Simulation summary

| crystal | symmetry | case | functional | remark | result |
|---|---|---|---|---|---|
| orthorhombic barium disilicate | - | - | AMSET (on r2SCAN's bands) | - | electron drift mobility in the photodiode 17.9 cm²/Vs; photodiode hole mobility μ_h 0.6 cm²/Vs |
| 18R-stannic selenide | - | - | AMSET (on r2SCAN's bands) | - | electron drift mobility in the photodiode 75.4 cm²/Vs; photodiode hole mobility μ_h 18.7 cm²/Vs |
| wurtz-stannite AgCd2GaS4 | - | wavelength: 513, thickness: 500, diameter: 20, bias: 1.2, gap: HSE06, bands: semilocal | AMSET (on r2SCAN's bands) | - | electron drift mobility in the photodiode 248.7 cm²/Vs; photodiode hole mobility μ_h 15.7 cm²/Vs |
| In6S7 | P21/m | wavelength: 850, thickness: 600, diameter: 5, bias: 1.2, gap: HSE06, bands: hse06, electron mobility: 2300, hole mobility: 1200 | a device simulation on DFT inputs | with an input set by hand | electron drift mobility in the photodiode 2300.0 cm²/Vs; photodiode hole mobility μ_h 1200.0 cm²/Vs |
| cubic Sc4C3 | I-43d, no. 220 | - | AMSET (on r2SCAN's bands) | - | electron drift mobility in the photodiode 247.2 cm²/Vs; photodiode hole mobility μ_h 745.8 cm²/Vs |
| rhombohedral NaInS2 | R-3m, no. 166 | wavelength: 250, thickness: 2000, diameter: 50, bias: 3, gap: HSE06, bands: semilocal | AMSET (on r2SCAN's bands) | - | electron drift mobility in the photodiode 46.0 cm²/Vs; photodiode hole mobility μ_h 12.2 cm²/Vs |
| orthorhombic NaLiTe | Pnma, no. 62 | wavelength: 315, thickness: 2000, diameter: 80, bias: 5, gap: HSE06, bands: semilocal, hole mobility: 1 | AMSET (on r2SCAN's bands) | with an input set by hand | electron drift mobility in the photodiode 27.0 cm²/Vs |
| half-Heusler ScRhTe | - | - | AMSET (on r2SCAN's bands) | - | electron drift mobility in the photodiode 174.4 cm²/Vs; photodiode hole mobility μ_h 270.2 cm²/Vs |
| monoclinic Sb4Se3S3 | P21/m, no. 11 | - | AMSET (on HSE06's bands) | - | electron drift mobility in the photodiode 35.2 cm²/Vs; photodiode hole mobility μ_h 10.1 cm²/Vs |
| monoclinic PbSe3 | P21/m, no. 11 | - | AMSET (on r2SCAN's bands) | - | electron drift mobility in the photodiode 162.2 cm²/Vs; photodiode hole mobility μ_h 201.0 cm²/Vs |
| tetragonal Ba3Sc2O5Br2 | I4/mmm, no. 139 | - | AMSET (on r2SCAN's bands) | - | electron drift mobility in the photodiode 27.6 cm²/Vs; photodiode hole mobility μ_h 1.8 cm²/Vs |
| scheelite-type silver pertechnetate | - | - | AMSET (on r2SCAN's bands) | - | electron drift mobility in the photodiode 6.8 cm²/Vs; photodiode hole mobility μ_h 1.4 cm²/Vs |
| orthorhombic Ca4Bi6O13 | Amm2, no. 38 | - | AMSET (on r2SCAN's bands) | - | electron drift mobility in the photodiode 26.1 cm²/Vs; photodiode hole mobility μ_h 5.3 cm²/Vs |
| tetragonal Ba4BiSbO | I4mm, no. 107 | - | AMSET (on HSE06's bands) | - | electron drift mobility in the photodiode 87.9 cm²/Vs; photodiode hole mobility μ_h 81.7 cm²/Vs |
| wollastonite-type calcium metagermanate | - | - | AMSET (on r2SCAN's bands) | - | electron drift mobility in the photodiode 51.2 cm²/Vs; photodiode hole mobility μ_h 1.3 cm²/Vs |
| monoclinic Pb3WO6 | C2/c, no. 15 | - | AMSET (on r2SCAN's bands) | - | electron drift mobility in the photodiode 7.3 cm²/Vs; photodiode hole mobility μ_h 2.6 cm²/Vs |
| orthorhombic zinc silicon nitride | Pna21, no. 33 | - | AMSET (on r2SCAN's bands) | - | electron drift mobility in the photodiode 348.5 cm²/Vs; photodiode hole mobility μ_h 40.2 cm²/Vs |
| eulytine (bismuth orthosilicate) | - | - | AMSET (on r2SCAN's bands) | - | electron drift mobility in the photodiode 5.1 cm²/Vs; photodiode hole mobility μ_h 5.3 cm²/Vs |
| monoclinic Ga6Se7 | P21/m, no. 11 | wavelength: 570, thickness: 1500, diameter: 20, bias: 2, gap: HSE06, bands: hse06 | AMSET (on HSE06's bands) | - | electron drift mobility in the photodiode 40.8 cm²/Vs; photodiode hole mobility μ_h 7.8 cm²/Vs |
| orthorhombic KCuHfS3 | Cmcm, no. 63 | - | AMSET (on r2SCAN's bands) | - | electron drift mobility in the photodiode 11.0 cm²/Vs; photodiode hole mobility μ_h 13.8 cm²/Vs |
| tetragonal AgZn2BO4 | I-42m, no. 121 | - | AMSET (on r2SCAN's bands) | - | electron drift mobility in the photodiode 145.6 cm²/Vs; photodiode hole mobility μ_h 9.3 cm²/Vs |
| monoclinic Cu2ZnSiTeS3 | Cm, no. 8 | - | AMSET (on r2SCAN's bands) | - | electron drift mobility in the photodiode 307.3 cm²/Vs; photodiode hole mobility μ_h 33.8 cm²/Vs |
| hexagonal La2Si3O9 | P63/m, no. 176 | - | AMSET (on r2SCAN's bands) | - | electron drift mobility in the photodiode 1.3 cm²/Vs; photodiode hole mobility μ_h 1.7 cm²/Vs |
| orthorhombic SrAl2Se4 | Cccm, no. 66 | - | AMSET (on r2SCAN's bands) | - | electron drift mobility in the photodiode 25.0 cm²/Vs; photodiode hole mobility μ_h 9.5 cm²/Vs |